DD-r2SCAN gives B on C's site next to F on C's site in 4H-SiC in P63mc (in its lowest form at each charge) (remark: not checked against measurements) a lowest eigenvalue of the elastic dipole tensor in charge state 0 (positive for lattice expansion) of -2.7 eV, an intermediate eigenvalue of the elastic dipole tensor in charge state 0 (positive for lattice expansion) of 14.7 eV and a largest eigenvalue of the defect force-dipole tensor at charge 0 (positive when the defect expands the lattice) of 27.1 eV.
harmonic transition-state theory on optB88-vdW//rev-vdW-DF2 predicts that the reaction SiH4* + I* → SiH3* + HI* on Si-terminated TaSi2(10-12) (remark: the same calculation in rev-vdW-DF2 missed its lab check on barriers; the surface itself rearranges; the barrier may be far too high, as the path may not begin at the reactant's lowest pose) has a log10 of the forward rate constant in s⁻¹ at 200 °C, per site at unit coverages of -1.6, a log10 of the forward rate constant in s⁻¹ at 300 °C, per site at unit coverages of 1.1 and a log10 of the forward rate constant in s⁻¹ at 400 °C, per site at unit coverages of 3.1.
r2SCAN+rVV10 predicts that RP Ca₂HfO₄ ((001)-oriented film, -2% in-plane biaxial strain, Pbca phase) (remark: not checked against measurements) has a mean calcium–ligand distance of 2.340 Å, a minimum Ca bond distance d_min of 2.251 Å, an effective co-ordination number of calcium of 5, a greatest distance of any Ca atom from its ideal site of 0.32 Å, a mean hafnium–ligand distance of 2.067 Å and a minimum Hf bond distance d_min of 2.057 Å.
DD-PBE0 on HSE06 geometries predicts that interstitial Fe in zinc-blende SiGe in F-43m (an ordered alloy, charge +1, spin 3/2, about C3v symmetry, nucleus: Ge with 4 Si at 2.40 to 2.47 Å and 1 Fe at 2.78 Å, 2.78 Å from the atom with the most spin, mean of 3 alike) has a local spin population from Voronoi analysis of 0.021 electrons.
harmonic transition-state theory on RPBE//rev-vdW-DF2 predicts that the reaction Ir(cyclo[CCH2CH2CHCHCH2CH2CH])(Cp)* → Ir(Cp)* + cyclo[CCH2CH2CHCHCH2CH2CH]* on Ir(211) (remark: the barrier may be far too high, as the path may not begin at the reactant's lowest pose) has a decadic logarithm of the forward rate coefficient in s⁻¹ at 200 °C of 5.6, a decadic logarithm of the forward rate coefficient in s⁻¹ at 300 °C of 7.1, a decadic logarithm of the forward rate coefficient in s⁻¹ at 400 °C of 8.1 and a log10 of the reverse rate constant in s⁻¹ at 300 °C, per site at unit coverages of -3.1.
DFT (PBEsol) gives polar orthorhombic (Pca21) HfO2 with Gd on 6.25% of the cation sites and compensating vacancies on 1.56% of the O sites (stress-free, one quasi-random Hf30Gd2O63 cell, uniform polarization reversal with the polar and spacer layers swapping roles) (remark: the same calculation in r2SCAN+rVV10 missed its lab check; another path to the same state is lower; real films switch at far lower fields) an intrinsic coercive field for forward switching, from the steepest slope of the energy path of 16.1 MV/cm and a backward-switching intrinsic Ec, from the steepest gradient of the energy–polarization path of 13.2 MV/cm.
r2SCAN meta-GGA predicts that a Ga atom (bonded to 5 O; 3.59 Å from the defect) at interstitial H (charge -1; as a hydroxyl; nearest metals Zn at 2.4 Å, In at 2.7 Å, Zn at 2.8 Å, In at 2.9 Å and In at 2.9 Å) in amorphous InGaZnO4 of low density (5.24 g/cm³) (remark: not checked against measurements; a learned potential made the glass; it may ionize in a larger cell; metals trap two of the electrons, and in HSE06 such forms are almost never as stable as charge +1; without the cell's charged background, about 0.2 eV higher per unit of positive charge; with the core hole its sign may differ) has a Ga 1s binding energy shift in the initial-state approximation, relative to the Ga mean in the pristine film of 0.47 eV and an initial-state ΔBE(Ga 1s) vs. the same atom without the defect of 0.01 eV.
r2SCAN meta-GGA predicts that monoclinic P21/c ZrO₂ with 12.5% cation-site Cr doping and 3.12% of O sites vacant for charge compensation (0 GPa, Zr₂₈Cr₄O₆₂ quasirandom supercell, single configuration) (remark: not checked against measurements) has a minimum pseudocubic lattice parameter of 5.103 Å, a second-longest pseudocubic lattice parameter of 5.207 Å and a longest pseudocubic lattice constant of 5.265 Å.